Co2Cu2Ni (space group P-1), ordered P-1 structure with 61% unlike-atom pairs by optPBE-vdW (remark: doubtful: it includes the strain energy of another functional's geometry) => enthalpy of formation 0.12 eV/atom
V3PtN (space group Pm-3m) by DFT-r2SCAN => enthalpy of formation -0.89 eV/atom
CuGe (space group P213) by DFT-HSE06 (remark: doubtful: it includes the strain energy of another functional's geometry) => enthalpy of formation 0.23 eV/atom
PbCu2SiTe4 (space group I222) by optB88-vdW (remark: doubtful: it includes the strain energy of another functional's geometry) => enthalpy of formation 0.02 eV/atom
TiPt2Se5Te (space group Cm) by r2SCAN+rVV10 => enthalpy of formation -0.64 eV/atom
BaSr2ZnTe4 (space group P2/m) by DFT-PBEsol => enthalpy of formation -1.19 eV/atom
Au2CuSb (space group P4/mmm) by DFT-HSE06 (remark: doubtful: it includes the strain energy of another functional's geometry) => enthalpy of formation 0.07 eV/atom
W2PtAl3 (space group R-3m) by DFT-PBEsol => enthalpy of formation -0.29 eV/atom
PbBPO5 (lead borophosphate) (space group P3_221) by DFT-r2SCAN => enthalpy of formation -2.33 eV/atom
Ti3Mo (space group I4/mmm) by RPA@r2SCAN => enthalpy of formation 0.10 eV/atom
CaMg3Hf4Co6 (space group Pm) by vdW-DF2 => enthalpy of formation -0.15 eV/atom
In6AlAs6P (space group R3m) by PBEsol+D3(BJ) (remark: doubtful: it includes the strain energy of another functional's geometry) => enthalpy of formation -0.18 eV/atom
Mn3Fe3PdNi (space group Cmme) by MACE-MPA-0 (machine-learned potential) => enthalpy of formation 0.07 eV/atom
BaCu2AlS4 (space group I-42m) by SevenNet-0 (machine-learned potential) => enthalpy of formation -0.96 eV/atom
Ta2NbS4 (space group Pm) by optPBE-vdW => enthalpy of formation -1.15 eV/atom
BiSbSe3 (space group C2/m) by rev-vdW-DF2 => enthalpy of formation -0.29 eV/atom
WPt5 (space group P4/mmm) by optB86b-vdW (remark: doubtful: it includes the strain energy of another functional's geometry) => enthalpy of formation -0.14 eV/atom
MgBe3SeTe3 (space group R3m) by DFT-PBEsol => enthalpy of formation -0.55 eV/atom
WZn6 (space group Fm-3m) by PET-OMAD-S (machine-learned potential) => enthalpy of formation 0.05 eV/atom
Mn2SeTe (space group P3m1) by optB88-vdW (remark: not the ground state) => enthalpy of formation -0.10 eV/atom
Ba4IrSe6 (space group R-3c) by DFT-r2SCAN => enthalpy of formation -1.73 eV/atom
VPt4 (space group C2/m) by DFT-HSE06 (remark: doubtful: it includes the strain energy of another functional's geometry) => enthalpy of formation -0.42 eV/atom
Ag4Pt (space group R-3m) by DFT-r2SCAN => enthalpy of formation -0.03 eV/atom
Sr2Mg2SiGe (space group P2_1/m) by vdW-DF-cx (remark: doubtful: it includes the strain energy of another functional's geometry) => enthalpy of formation -0.58 eV/atom